Calculated properties

crystal; space group; case; functional; result
trigonal Ta₂Hf₃S₅Se₅; P3m1; -; r2SCAN+D3(BJ); DOS within ~0.4 eV of EF 0.310 states/eV per atom
monoclinic SnSc₆GeS₄; C2/m; -; DFT-HSE06; DOS within ~0.4 eV of EF 0.403 states/eV per atom
trigonal Al₅Cu; P3̄m1; Mn_Cu, 1-in-4 replacement; rev-vdW-DF2; "DOS within ~0.4 eV of EF 0.436 states/eV per atom; DOS spin polarization near EF -5.75 %; M_tot per cell 2.371 μB; highest spin moment of any atom 2.459 μB"
monoclinic Mo₅CrTa₄C₄N₆; Cm; dopant pair: middle; DFT-r2SCAN; "DOS within ~0.4 eV of EF 0.176 states/eV per atom; DOS spin polarization near EF 17.31 %; M_tot per cell 1.592 μB; highest spin moment of any atom 2.197 μB"
cubic Zn₄PdSc; F4̄3m; neutral Hᵢ, simulation box of 24 atoms; DFT-PBEsol; DOS within ~0.4 eV of EF 0.590 states/eV per atom
monoclinic Mo₄TaS₁₀; Cm; -; rev-vdW-DF2; DOS within ~0.4 eV of EF 0.237 states/eV per atom
Ta2WMoC4; P3m1; Nb substituting for Ta (site 1 of 2), 1 in 8; r2SCAN+SOC; DOS within ~0.4 eV of EF 0.464 states/eV per atom
SrAgCu2Sb2; P-3m1; -; vdW-DF3-opt1; DOS within ~0.4 eV of EF 0.400 states/eV per atom
tetragonal Al₆Ni₃CoRu₂; P4mm; -; r2SCAN+rVV10; DOS within ~0.4 eV of EF 0.404 states/eV per atom
Ba2Au4In3Sb; P-4m2; neutral Au vacancy (site 1 of 3), 30-atom cell; DFT-HSE06; DOS within ~0.4 eV of EF 0.419 states/eV per atom
rhombohedral Ni₉Sc₂Ba; R3̄m; -; DFT-r2SCAN; "DOS within ~0.4 eV of EF 0.881 states/eV per atom; DOS spin polarization near EF -37.05 %; highest spin moment of any atom 0.342 μB"
monoclinic BiFeLaBaO₆; Cm; neutral Hᵢ, simulation box of 30 atoms; DFT-PBEsol; "DOS within ~0.4 eV of EF 0.301 states/eV per atom; DOS spin polarization near EF -38.05 %; M_tot per cell 12.8 μB; highest spin moment of any atom 3.514 μB"